At the SCAN level, Bi1 O2 Rb1 in #166 shows an electron effective mass m* of 0.34 m_e.

At the PBE level, Al1 Ga3 P4 in #8 (+3% biaxial strain in the (001) plane, other dimensions held) shows an electron effective mass m* of 0.12 m_e.

At the LDA level, Al1 B3 P4 in #215 (+4.5% uniaxial strain along [111], other dimensions held) shows an electron effective mass m* of 0.39 m_e.

At the PBE+D3 level, Al3 As1 P2 in #156 (+3.38% shear strain between [11-20] and [1-100]) shows an electron effective mass m* of 0.33 m_e.

According to r2SCAN, C3 Ge2 Pb1 in #156 has an electron effective mass m* of 0.12 m_e.

At the r2SCAN level, Ba2 O6 Pb1 W1 in #87 shows an electron effective mass m* of 0.73 m_e.

At the LDA level, Sn2Ge2SeS2Te in Pm (+1.6% uniaxial strain along [001], other dimensions held) shows an electron effective mass m* of 0.43 m_e.

According to PBE, Se1 Te1 Zn2 in #156 has an electron effective mass m* of 0.08 m_e.

According to SCAN, Mg2 O6 Ti1 Zr1 in #99 has an electron effective mass m* of 0.50 m_e.

According to rev-vdW-DF2, GeF2 in Pnma has an electron effective mass m* of 1.00 m_e.

At the LDA level, Al2 N5 Sc3 in #71 (+1.5% shear strain between [100] and [001]) (remark: doubtful) shows an electron effective mass m* of 0.34 m_e.

According to r2SCAN+D3(BJ)-ATM, Al1 B3 N4 in #44 (at 6 GPa) has an electron effective mass m* of 0.51 m_e.

At the PBEsol level, Cd3Mg4S4Se3 in R3m (remark: doubtful: the differences between the cells may be largely numerical noise or rounding) shows an electron effective mass m* of 0.17 m_e.

At the PBE+U level, tetragonal PbTiO3 in P4mm (+1.6% biaxial strain in the (110) plane) (remark: doubtful) shows an electron effective mass m* of 0.95 m_e.

According to LDA, perovskite CsCdF3 (+3% biaxial strain in the (111) plane) has an electron effective mass m* of 0.38 m_e.

According to rSCAN, a sheet of ZrSn3S8 (+1.2% biaxial strain in its plane) has an electron effective mass m* of 0.39 m_e.

According to PBE, Al1 Ga1 In2 O6 in #8 (+1.5% biaxial strain in the (001) plane) has an electron effective mass m* of 0.25 m_e.

At the WC level, YAlO3 in R32 (-1.2% uniaxial strain along [1-100]) shows an electron effective mass m* of 0.48 m_e.

According to PBE+U, Al1 Cu2 In1 O4 in #12 has an electron effective mass m* of 0.42 m_e.

According to PBE, Al1 Ga2 P2 Sb1 in #44 (-2.25% biaxial strain in the (001) plane) (remark: doubtful) has an electron effective mass m* of 0.21 m_e.

At the PBE level, As2 Mn1 Na2 Zn1 in #115 shows an electron effective mass m* of 0.19 m_e.

At the r2SCAN level, a free-standing 2D crystal of Sb2 Se1 Te2 (+1.5% uniaxial strain along a shortest lattice vector) shows an electron effective mass m* of 0.12 m_e.

According to r2SCAN, Ca1 O6 V2 in #12 (at 6 GPa) has an electron effective mass m* of 1.85 m_e.

At the PBE+D3(BJ) level, PbSiCl6 in P312 (+1.5% shear strain between [11-20] and [0001]) shows an electron effective mass m* of 1.32 m_e.

According to PBEsol, Ca2 O6 Sn1 Ti1 in #25 (remark: doubtful) has an electron effective mass m* of 0.69 m_e.

At the PBEsol level, Hf1 O6 Sn2 Zr1 in #25 (on the lattice of Ge2ZrHfO6) shows an electron effective mass m* of 0.31 m_e.

At the r2SCAN level, ilmenite-type MnGeO3 in #148 shows an electron effective mass m* of 0.33 m_e.

According to PBEsol, cubic perovskite PbSnO3 has an electron effective mass m* of 0.25 m_e.

According to rev-vdW-DF2, Ge3 S1 Se3 Sn1 in #6 (+3% uniaxial strain along [001]) has an electron effective mass m* of 0.26 m_e.

According to LAK, Al2 La1 O6 Sc1 in #155 (at 7.5 GPa) has an electron effective mass m* of 2.09 m_e.

According to PBE, Al2 Lu1 O6 Sc1 in #164 has an electron effective mass m* of 0.41 m_e.

According to LDA (VWN), Ca3ZnF8 in Cmmm has an electron effective mass m* of 0.64 m_e.